DFT results

- a C dangling bond (backed by three Si, a C adatom on the hollow site) near the interface of SiO2 on the polar faces of 4H-SiC (model 4), 0.5 Å into the amorphous SiO2 from interface 1, the Si face, (0001), of 4H-SiC against SiO2, total charge 0, reaction: C• + H2 → C-H + H: HSE06 (remark: one path at one site in one model; the released atom ends up bonded, not free; this method missed its lab check) E<sub>TS</sub> − E<sub>IS</sub> 0.41 eV, back-reaction barrier, E<sub>b</sub>,rev 2.73 eV, reaction energy, ΔE -2.32 eV
- SiO2 on Si(001), Si dangling bond (backed by three Si, a centre of the Pb family) near the interface, 0.9 Å into the Si from interface 1, total charge +1, reaction: Si-H + H on an anion → bare Si + H2: HSE06 (remark: one path at one site in one model; the H2 is bound to the site; may include a change elsewhere in the stack; the reactants have a lower arrangement; this method missed its lab check) E<sub>TS</sub> − E<sub>IS</sub> 0.98 eV, reaction energy, ΔE 0.50 eV